Q: What does r2SCANh give for MgZnWO4F2 (#13)?
A: The formation enthalpy is -2.70 eV per atom.

Q: What does r²SCAN give for Zr2CH2 (#164) (spin-orbit: if heavy)?
A: The electrical resistivity of a square nanowire 8 nm wide at room temperature (r2SCAN, with any SOC correction) is 32.7 μΩ-cm.

Q: What does r²SCAN give for the (021) surface of Al3BO6 (Pnma)?
A: The specific surface energy is 2.03 J/m².

Q: What does r2SCAN+rVV10 give for Ti2Nb4SnTe (#47)?
A: The formation enthalpy is -0.31 eV per atom.